According to scalar-relativistic LDA, the isolated neutral Mn–Sb diatomic system (energies in the center-of-mass system, collision at zero impact parameter, lowest state found) (remark: not checked against measurements) has a distance of closest approach at 1000 eV of 0.613 Å and a distance of closest approach at 3000 eV of 0.4368 Å.
At the PBEsol on HSE06 geometries level, Au on Si's site next to N on Si's site in diamond cubic Si in Fd-3m (charge -1, spin 1/2, about Cs symmetry, nucleus: Si with 4 Si at 2.31 to 2.36 Å, 3.83 Å from the atom with the most spin, mean of 2 alike) (remark: the isotropic part lacks core polarization) shows an isotropic hyperfine constant a(²⁹Si) of -19.4 MHz and a ²⁹Si anisotropic hyperfine parameter b (with A∥ = a + 2b) of -2.42 MHz.
At the PBEsol on rescaled r2SCAN geometries level, H migration by the interstitial mechanism in IrO2 in P42/mnm (remark: not checked against measurements) shows a diffusion barrier along [001] without ZPE correction of 0.80 eV and an activation energy for migration parallel to [001] including r2SCAN zero-point energy of 0.65 eV.
At the binary-encounter-Bethe (BEB) theory on Hartree-Fock orbitals with an ωB97M-V threshold level, gaseous GeH2(PMe3) (name: dihydrido(trimethylphosphine)germanium) (remark: not checked against measurements) shows a σ$_{max}$ (total electron-impact ionization) of 17.0 Å² and an electron kinetic energy at the ionisation cross-section peak (E$_{peak}$) of 63 eV.